{"formula": "Sn4PtS10", "sg": "C2/m", "xc": "r2SCAN+rVV10", "calculated minimum direct band gap [eV]": 1.831}